Calculated properties

At the RPBE//r2SCAN+rVV10 level, the etch step NF3(g) → F (on 1 C) + NF2 (near the surface, with no covalent bond to it) (NF3 breaking its N-F bond) on bare diamond(100) with symmetric dimers (2×1) (1.01 nm² supercell) (remark: not checked against measurements; its electronic state is in doubt; r2SCAN+rVV10's magnetism here may be an artefact) shows a forward barrier from the adsorbed state of 0.42 eV, a ΔE‡ measured from the separated reactants of 0.52 eV and an overall forward barrier (maximum energy rise between any two states in reaction order) of 0.52 eV.
At the DD-r2SCAN level, an Au atom occupying an In lattice site in InP (most stable geometry for each charge state) (remark: the spin is unsure) shows an acceptor ionization energy (0/−) of 0.52 eV, a pressure coefficient of ε(0/-1) − EV of -1 meV/GPa and a d[EC − ε(0/-1)]/dP of 89 meV/GPa.
According to LC-ωPBE-D3(BJ)/SMD//B3LYP-D4 with no outer waters, the aqueous conversion of [Ni(H2O2)(O2)(H2O)4]⁺ (octahedral, quartet, ligand bound by 1 O and 1 OH, protonated at O and coordinated O) to [Ni(H2O2)(O2)(H2O)3]⁺ (square pyramidal, doublet, ligand bound by 1 O and 1 OH, protonated at O and coordinated O) (balanced by liquid water; ligand, in any protonation state: peroxide) (remark: not checked against measurements; a ligand is largely a radical, so the oxidation state is only formal) has a standard ΔG at 25 °C of 47.3 kJ/mol.
At the r2SCAN on r2SCAN+rVV10 geometries level, an N atom (in C8H26N4Sn; bonded to 2 C and Sn) of reacted Sn(NMe2)4 (turned into C8H26N4Sn (with H2 from the slab, on Ge)) on (100) surface of Si0.5Ge0.5 with each dimer capped by OH at silicon and H at germanium, the groups alternating sides along the row (adsorption density 0.82 nm⁻²) (remark: one random arrangement of the alloy; other products may be lower) shows a Bader charge on N in the ground state of -1.29 e, a net Bader charge of the core-ionized nitrogen atom, core-hole charge included of -1.20 e and an adsorbate's uptake of Bader electrons in response to core ionisation (overstates the charge transfer) of 0.29.
At the PBEsol on HSE06 geometries level, a Ti atom occupying an Y lattice site in cubic Y2O3 (charge +2, spin 1/2, on the Y site with 6 O at a mean 2.28 Å, about C1 symmetry, nucleus: Y with 6 O at 2.21 to 2.39 Å, 2.32 Å from the atom with the most spin) shows a Voronoi spin population of the atom of -0.007 electrons.
According to ωB97M-V/C-PCM//B3LYP-D4 with no outer waters and a literature proton hydration energy, the dissociation equilibrium [Bi(CH3N5)(OH)(H2O)5]²⁺ ⇄ H⁺ + [Bi(CH3N5)(OH)2(H2O)3]⁺ + H2O in aqueous medium (ligand, in any protonation state: 5-aminotetrazolate) (remark: the same calculation in ωB97M-V/SMD missed its lab check) has an acid dissociation exponent at 25 °C of -3.8.
According to PBEsol ΔSCF on r2SCAN+rVV10 geometries, a surface Si atom (bonded to 3 Si, and to O of the adsorbate; 0.4 Å below the adsorbate-free surface's top heavy atom; one of 2 alike) beside intact adsorbed MoO2Cl2 on bare Si(100), with buckled dimers (p(2×2)) (coverage 0.85 per nm²) (remark: its lab check passed, but had no case like this; at best metastable, as a reacted form is lower) has a Si 2p3/2 BE (vs. E_vac of the adsorbate-free surface, one-point calibration to experiment) of 105.08 eV and a Si 2p3/2 core-level shift with respect to the substrate line of 0.74 eV.
According to RPBE-D3//r2SCAN+rVV10, N2H4 adsorbed on fluorinated rutile SnO2(110), with 4.7 terminal F and 4.7 bridging F per nm² (coverage 0.78 per nm², intact) (remark: not checked against measurements; depends on the slab's thickness) has an electronic adsorption energy ΔE_ads, exothermic negative of -1.26 eV.
At the r2SCAN+rVV10 level, an isolated Ni adatom on the bare RuO2(110) surface (non-reacted adsorption configuration) (remark: this method missed its lab check; the slab's magnetism may be an artefact) shows an atomic binding energy to the surface, referenced to the atom in vacuum (positive if bound) of 3.37 eV.
At the r2SCAN+rVV10 level, hydroxylated monoclinic ZrO2(001) (7.5 bridging OH per nm²) with adsorbed NH2 (undissociated, 0.93 molecules/nm²) (remark: not checked against measurements) shows an electronic adsorption energy ΔE_ads, exothermic negative of -1.01 eV.
According to HSE06+D3(BJ), an O vacancy with added H near the interface of amorphous HfO2 on monolayer WS2 (1.1 Å into the amorphous HfO2 from interface 1) (remark: one site in one model; the defect moves or rebonds away from this site; a lower structure may be missing; the passivant doesn't stay bonded at the defect; includes a wider rearrangement of the stack; not checked against measurements) has an Eb relative to an isolated H atom (positive if bound), EF at the valence-band maximum of monolayer WS2 of 4.22 eV and an E_bind (free H atom reference, >0 = bound), EF at midgap of single-layer WS2 of 3.18 eV.
At the rev-vdW-DF2 on r2SCAN+rVV10 geometries level, the reaction Ta-N + NH3 → Ta-NH2 + H-N of one molecule with one Ta-N bond in a-Ta3N5 (one bond selected for low TS and product energies, r = 2.2 Å, CN(attacked Ta) = 6 N, CN(leaving N) = 3 Ta, angles to the bond at the leaving atom 94° and 172°) (remark: the same calculation in r2SCAN+rVV10 missed its lab check on reaction energies; a learned potential made the glass; other bonds change too; the search is unsure in glasses with a metal; the attacked bond doesn't fully break) shows an overall reaction energy from the free gas molecule and guest-free glass to the product (negative if downhill) of -0.50 eV.
According to RPBE//rev-vdW-DF2, HMe-amd on Al/Ru-terminated RuAl(110) (HMe-amd: N,N'-dimethylacetamidine) (remark: the same calculation in rev-vdW-DF2 missed its lab check) has an adsorbate binding energy (negative = attractive) of -0.43 eV and an E_f [CH4(g)/NH3(g)/H2(g) reference] of 4.89 eV.
According to r2SCAN meta-GGA, an O atom (bonded to 3 In; 3.56 Å from the defect) at interstitial H (charge -1; as H on metal; nearest metals Zn at 1.9 Å, Ga at 2.0 Å, In at 2.1 Å, In at 3.1 Å and In at 3.1 Å) in amorphous In-Ga-Zn-O (In:Ga:Zn = 10:1:1) (remark: not checked against measurements; a learned potential made the glass; usually not the lowest form at this charge; without the cell's charged background, about 0.2 eV higher per unit of positive charge; with the core hole its sign may differ) has a ΔEB(O 1s, initial state) with respect to the pristine-film O average of -0.11 eV and an O 1s binding energy shift in the initial-state approximation, relative to the same atom without the defect of -0.17 eV.
According to r2SCAN ΔSCF on r2SCAN+rVV10 geometries, a C atom (in C2H5Ga; bonded to 3 H and C) of the adsorbed product of the step O-H* + O-GaEt2* → (O)2GaEt* + C2H6 (earlier: GaEt3 binds at O-H and loses Et as C2H6) on hydroxylated α-Al2O3(0001) surface with 15.3 bridging OH groups per nm² (adsorption density 0.73 nm⁻²) (remark: its lab check passed, but had no case like this; the product may have lower forms) has a C 1s BE (vs. E_vac of the adsorbate-free surface, one-point calibration to experiment) of 289.46 eV.
At the r2SCAN meta-GGA level, a pair made of a Ca atom occupying a Hf lattice site and a W atom occupying a Hf lattice site in monoclinic HfO2 (space group P21/c) (most stable geometry for each charge state) (remark: not checked against measurements) shows a V_rel (q = -1, EF = VBM) of 3.4 Å³ and a relaxation volume (charge state -1, electron reservoir at the CBM) of 2.6 Å³.
At the r2SCAN meta-GGA level, a Ta atom occupying an Al lattice site in Ni2Al3 (space group P-3m1) (most favorable crystallographically distinct site) shows a partial charge on tantalum from Bader analysis of 1.10 e, a μ(Ta) of 0 μ_B, a relaxation volume ΔV_rel of 5.6 Å³, a shortest Ta-Ni interatomic distance of 2.44 angstrom and a shortest Ta-Al interatomic distance of 2.81 angstrom.
At the HSE06 on r2SCAN geometries level, an O atom (bonded to 2 In, 1 Ga and 1 Zn; 2.96 Å from the defect) at an O vacancy with one H 3.9 Å away (charge -1; as H on metal; the missing O was bonded to 1 In and 2 Ga; the metals nearest to the vacant site are In at 1.4 Å, Ga at 1.7 Å, Zn at 2.2 Å, Ga at 2.8 Å and Zn at 3.6 Å) in amorphous In-Ga-Zn oxide (In:Ga:Zn = 1:2:1) (remark: such values missed their lab check; a learned potential made the glass; metals trap two of the electrons, and in HSE06 such forms are almost never as stable as charge +1; the sign means little, as η is near 1) shows a C_Q (e²qQ/h) of ¹⁷O of -2.51 MHz.
According to HSE06 ΔSCF on r2SCAN geometries, an Au atom occupying a Ga lattice site in monoclinic Ga2O3 (charge -2, on the Ga site with 6 O at 1.94 to 2.07 Å, atom: Ga with 6 O at 1.87 to 2.06 Å, 3.1 Å from the defect) (remark: such values missed their lab check, which had only other elements) has a Ga 2p XPS chemical shift vs. the equivalent site in the defect-free crystal of -0.96 eV and a Ga 2p XPS chemical shift vs. the mean of all gallium sites in the defect-free crystal of -1.01 eV.
According to r2SCAN meta-GGA, an H on metal at interstitial H (charge -1) in amorphous In-Ga-Zn oxide (In:Ga:Zn = 4:1:1) (remark: such values missed their lab check, which had only other elements; a learned potential made the glass; some sites aren't minima in HSE06; some sites include a lasting rearrangement of the glass; most sites probably have a lower form) has a mean absolute value of C_Q(H-2) over the 10 sites bonded to 1 In plus 1 Zn of 0.059 MHz.
According to PBEsol ΔSCF on r2SCAN geometries, As on Ga's site next to Si on Ga's site in zinc-blende GaAs (space group F-43m) (charge +1, atom: Si with 4 As at 2.32 to 2.40 Å, part of the defect) (remark: such values missed their lab check; one k-point can split like atoms by about 0.3 eV; the frozen core may make Si's shifts 10 to 20% too large; less sure, as charge may have moved towards the hole) has a Si 2p core-level binding energy shift relative to substitutional Si on the Ga site in charge state +1 of -0.18 eV.
At the r2SCAN+rVV10 level, a bilayer of GaSe-type GaInSe2 (Se-Ga-In-Se from the bottom) on GaSe-type GaInSe2 (Se-In-Ga-Se from the bottom) sliding from AbbA BccB to AbbA CaaC stacking (bottom-up stacking notation, uppercase anions) (remark: this method missed its lab check) shows a FK-model width of a shear domain boundary of 3.85 nm.
At the RPBE on rescaled r2SCAN geometries level, a freestanding 0.36-nm-thick (110)-oriented thin film of Al2Sc (space group Fd-3m) (3 atomic layers thick, Al-terminated top and bottom, current in the [1-10] direction at 300 K) (remark: not checked against measurements) shows a ballistic conductance per unit width G/W of 3.53 G₀/nm, a ballistic conductance normalised to cross-sectional area of 0.758 ×10¹⁵ S/m², a conductance per unit cross section relative to bulk in the ballistic limit of 1.42, a conductivity relative to bulk at the same constant relaxation time of 1.36 and a majority-spin fraction of the ballistic conductance of 53 %.
According to ωB97M-V with measured sublimation enthalpies and rev-vdW-DF2's formation energy of the solid, the reaction Sc(MeCp)3(g) + SiH3CH3(g) → ScSi(s) + 3 cyclo[C(CH2)CHCHCHCH](g) + 5/2 H2(g) + CH4(g) (remark: this method missed its lab check) has a reaction enthalpy at 298 K of 5.18 eV.
At the optB88-vdW//rev-vdW-DF2 level, the reaction AlH3Cl* → AlH2Cl* + H* on Al-terminated NiAl(100) (remark: this method puts whole depositions too far uphill) shows a reaction energy relative to isolated adsorbed species, without coadsorbate interactions of 0.00 eV.
At the TASK level, zinc substituting for silicon near the interface of amorphous SiO2 on amorphous InGaZnO4, model 2 (z = 1.6 Å into a-SiO2 (z = 0 at interface 2), bonding neighbors: 4 O) (remark: one site in one model; includes a wider rearrangement of the stack; not converged with the cell's size; the same calculation in HSE06 missed its lab check) shows an effective U for charge state -1 of -0.88 eV.
At the ωB97M-V with measured sublimation enthalpies and rev-vdW-DF2's formation energy of the solid level, the reaction TaCp(CO)4(g) + 2 SiH4(g) → TaSi2(s) + 5/2 C2H4(g) + 4 CO(g) + 3/2 H2(g) (remark: this method missed its lab check) shows a reaction enthalpy at 298 K of 0.25 eV.
According to rev-vdW-DF2//r2SCAN+rVV10, the reaction O-H* + O-SbCl2* → (O)2SbCl* + HCl (later ligand exchange; following O-H* + SbCl3 → O-SbCl2* + HCl; the grafted Sb is bonded to one O of the surface) on amorphous SiO2 with 4.1 OH per nm² (1.45 nm² cell) (remark: r2SCAN+rVV10 missed its lab check on barriers; one patch of a glass that a learned potential made) has an activation energy (largest minimum-to-saddle rise) of 0.83 eV and a reverse barrier (largest rise from a minimum to a saddle) of 0.44 eV.
According to B3LYP-D4/C-PCM with no outer waters, [Mo(C4H3O6)(OH)(H2O)2] (solvent: water) (octahedral, triplet, ligand bound by 1 alcohol O and 2 carboxyl O, protonated at alcohol O; ligand, in any protonation state: L-tartrate) has a bond length between Mo and the ligand's alcohol O of 1.901 angstrom, a shortest distance from Mo to a coordinated carboxyl O atom of 2.059 angstrom, a maximum bond length d(Mo–O) to the ligand's carboxyl oxygen of 2.118 angstrom, a Mo–OH bond length of 1.905 angstrom and a Mo–Ow bond distance of 2.175 angstrom.
According to harmonic transition-state theory on rev-vdW-DF2, CNH* → NH* + C* on Pt(111) (remark: this method missed its lab check on barriers; the saddle has no imaginary mode on a rigid slab; a much lower path may exist) has a log10 k_fwd (s⁻¹) at 200 °C of -8.9, a log10 k_fwd (s⁻¹) at 300 °C of -5.4, a log10 k_fwd (s⁻¹) at 400 °C of -2.9 and a log10 of the reverse rate constant in s⁻¹ at 300 °C, per site at unit coverages of -3.0.
According to PBEsol at r2SCAN's lattice, Si on La's site next to Si on La's site in hexagonal La2O3 (space group P-3m1) (charge 0, C1 but nearly Cs symmetry, local vibrational mode: the highest of 6, mainly a stretch of O-Si) (remark: its lab check passed, but had no case like this) has a wave number within the harmonic approximation of 839 1/cm.
At the HSE06 hybrid DFT level, an Ir atom occupying a Ti lattice site in rutile (TiO2) (charge +3, spin 1, about D2h symmetry, nucleus: O with 3 Ti at 1.93 to 2.01 Å, 3.5 Å from the atom with the most spin, mean of 4 alike) (remark: the ground state is unsure) shows a ¹⁷O A-tensor eigenvalue of smallest magnitude of 0.18 MHz, a ¹⁷O A-tensor eigenvalue of intermediate magnitude of 0.52 MHz, a ¹⁷O HFC principal value Aii (greatest in magnitude) of -3.15 MHz and a core-polarization contribution to the ¹⁷O isotropic hyperfine coupling constant of 1.00 MHz.